Computed values

crystal  symmetry  case  theory  result
NbFePtPd  I-4m2, tetragonal  on the lattice of VFePtPd  LDA (VWN)  DOS near E_F (about ±0.2 eV) 1.098 states/eV per atom; ⟨v_F⟩ 2.540 10⁵ m/s; spin polarisation in the vicinity of the Fermi level -62.91 %; highest spin moment of any atom 1.898 Bohr magnetons
Sr2TiAlO6  Fm-3m  on the lattice of Sr2ZrAlO6  HSE12+SOC  DOS near E_F (about ±0.2 eV) 0.344 states/eV per atom